Simulation summary

formula  symmetry  case  lab value  method  result
Pb6S2SeTe3  C2/m, monoclinic  biaxial ε_∥ = +0.75%, (001) plane  -  r2SCAN  energy at which optical absorption first reaches 10 per micrometre 1.635 eV; reflectivity at 589 nm 56.55 %; refractive index at 589 nm 6.405; k (589 nm) 2.031; refractive index at 193 nm 0.880; k (193 nm) 1.350
perovskite SrBiO3  -  biaxial ε_∥ = +3%, (010) plane  -  r2SCAN  energy at which optical absorption first reaches 10 per micrometre 1.369 eV; reflectivity at 589 nm 10.74 %; refractive index at 589 nm 1.777; k (589 nm) 0.501; refractive index at 193 nm 1.937; k (193 nm) 1.416
hexagonal tungsten disilicide  P6_222, hexagonal  -  WSi2 (C11b, I4/mmm): refractive index = 3.369 (single crystal, at 400 nm, along c, reflectivity and ellipsometry)  HSE06  energy at which optical absorption first reaches 10 per micrometre 1.501 eV; reflectivity at 589 nm 52.37 %; refractive index at 589 nm 5.852; k (589 nm) 1.481; refractive index at 193 nm 2.778; k (193 nm) 3.790
K2SBr3Cl3  Fmm2, orthorhombic  -  -  PBEsol  energy at which optical absorption first reaches 10 per micrometre 2.008 eV; reflectivity at 589 nm 32.68 %; refractive index at 589 nm 3.483; k (589 nm) 0.774; refractive index at 193 nm 1.788; k (193 nm) 0.172
zirconium triselenide  P2_1/m, monoclinic  biaxially strained by +3% in the (001) plane, cell otherwise fixed  -  r2SCAN+D3(BJ)  energy at which optical absorption first reaches 10 per micrometre 1.917 eV; reflectivity at 589 nm 31.04 %; refractive index at 589 nm 3.390; k (589 nm) 0.626; refractive index at 193 nm 1.452; k (193 nm) 2.109
Ge2SiN4  I-42d  -  -  HSE06  energy at which optical absorption first reaches 10 per micrometre 6.000 eV; reflectivity at 589 nm 12.84 %; refractive index at 589 nm 2.117; k (589 nm) 0.000; refractive index at 193 nm 2.644; k (193 nm) 0.246
PbZrS3  Pm-3m  -  -  TPSS  energy at which optical absorption first reaches 10 per micrometre 1.471 eV; reflectivity at 589 nm 50.29 %; refractive index at 589 nm 4.430; k (589 nm) 2.483; refractive index at 193 nm 1.322; k (193 nm) 1.281
BaAgAlF6  P312, trigonal  under 1.5 GPa pressure  -  HSE06  energy at which optical absorption first reaches 10 per micrometre 8.382 eV; reflectivity at 589 nm 3.268 %; refractive index at 589 nm 1.441; k (589 nm) 0.000; refractive index at 193 nm 1.545; k (193 nm) 0.014
Ba2OTe  P4/nmm, tetragonal  biaxial ε_∥ = -2%, (001) plane  -  r2SCAN  energy at which optical absorption first reaches 10 per micrometre 3.242 eV; reflectivity at 589 nm 17.91 %; refractive index at 589 nm 2.467; k (589 nm) 0.002; refractive index at 193 nm 2.026; k (193 nm) 1.667
Pb3ZnS4  P-43m  on the lattice of Pb3ZnSe4  -  HSEsol  energy at which optical absorption first reaches 10 per micrometre 2.392 eV; reflectivity at 589 nm 26.11 %; refractive index at 589 nm 3.087; k (589 nm) 0.076; refractive index at 193 nm 1.040; k (193 nm) 1.238
Ba3ZnAs2O  P4/mmm, tetragonal  under 0.5 GPa pressure  -  PBEsol  energy at which optical absorption first reaches 10 per micrometre 1.637 eV; reflectivity at 589 nm 26.66 %; refractive index at 589 nm 2.965; k (589 nm) 0.670; refractive index at 193 nm 1.296; k (193 nm) 1.650
Sr5BiPO2  Cm, monoclinic  -  -  HSEsol  energy at which optical absorption first reaches 10 per micrometre 2.286 eV; reflectivity at 589 nm 27.93 %; refractive index at 589 nm 3.213; k (589 nm) 0.288; refractive index at 193 nm 1.383; k (193 nm) 1.371
ruthenium tetroxide  C2/c, monoclinic  uniaxial [100] strain of +1.5%  -  TASK  energy at which optical absorption first reaches 10 per micrometre 3.103 eV; reflectivity at 589 nm 20.18 %; refractive index at 589 nm 2.632; k (589 nm) 0.000; refractive index at 193 nm 1.859; k (193 nm) 1.367
In4AlP4Sb  Imm2  -1.5% biaxial strain in the (001) plane  -  PBEsol  energy at which optical absorption first reaches 10 per micrometre 2.020 eV; reflectivity at 589 nm 36.93 %; refractive index at 589 nm 4.023; refractive index at 193 nm 1.020; k (193 nm) 2.381
LiAgC2N2  R-3m, rhombohedral  -  -  r2SCAN  energy at which optical absorption first reaches 10 per micrometre 2.412 eV; reflectivity at 589 nm 17.07 %; refractive index at 589 nm 2.408; k (589 nm) 0.001; refractive index at 193 nm 1.854; k (193 nm) 0.464
KAgPtF6  P312, trigonal  biaxial ε_∥ = -1%, (0001) plane  -  PBEsol  energy at which optical absorption first reaches 10 per micrometre 2.071 eV; reflectivity at 589 nm 14.33 %; refractive index at 589 nm 2.000; k (589 nm) 0.581; refractive index at 193 nm 2.233; k (193 nm) 0.068
Ag4SiCS6  Pm  -  -  r2SCAN  energy at which optical absorption first reaches 10 per micrometre 2.326 eV; reflectivity at 589 nm 26.95 %; refractive index at 589 nm 3.145; k (589 nm) 0.205; refractive index at 193 nm 1.762; k (193 nm) 1.498
chalcopyrite copper gallium diselenide  -  -  refractive index = 2.72 (chalcopyrite)  MVS  energy at which optical absorption first reaches 10 per micrometre 2.412 eV; reflectivity at 589 nm 25.83 %; refractive index at 589 nm 3.055; k (589 nm) 0.184; refractive index at 193 nm 2.599; k (193 nm) 1.865
Sn3GeTe4  P2/c  -  -  mBJ  energy at which optical absorption first reaches 10 per micrometre 0.861 eV; reflectivity at 589 nm 70.19 %; refractive index at 589 nm 3.513; k (589 nm) 5.174; refractive index at 193 nm 1.388; k (193 nm) 1.779
ordered MgS0.25Se0.5Te0.25  C2, monoclinic  -  -  BLYP  energy at which optical absorption first reaches 10 per micrometre 3.688 eV; reflectivity at 589 nm 17.57 %; refractive index at 589 nm 2.444; k (589 nm) 0.000; refractive index at 193 nm 1.941; k (193 nm) 1.776
TlAu2PO4  I-42m, tetragonal  in the unit cell of KAu2PO4  -  r2SCAN  energy at which optical absorption first reaches 10 per micrometre 2.208 eV; reflectivity at 589 nm 25.27 %; refractive index at 589 nm 2.995; k (589 nm) 0.266; refractive index at 193 nm 2.227; k (193 nm) 1.124
YbFCl  P4/nmm, tetragonal  under 12 GPa pressure  -  PBEsol  energy at which optical absorption first reaches 10 per micrometre 7.488 eV; reflectivity at 589 nm 10.60 %; refractive index at 589 nm 1.965; k (589 nm) 0.000; refractive index at 193 nm 2.354; k (193 nm) 0.015
Ag2GaBiGeO6  C2, monoclinic  -  -  HSE06  energy at which optical absorption first reaches 10 per micrometre 4.024 eV; reflectivity at 589 nm 13.45 %; refractive index at 589 nm 2.158; k (589 nm) 0.000; refractive index at 193 nm 2.410; k (193 nm) 1.211
ordered RbNaAuSb0.5P0.5  Pm, monoclinic  -  -  r2SCAN  energy at which optical absorption first reaches 10 per micrometre 1.696 eV; reflectivity at 589 nm 33.31 %; refractive index at 589 nm 3.491; k (589 nm) 0.876; refractive index at 193 nm 1.109; k (193 nm) 1.308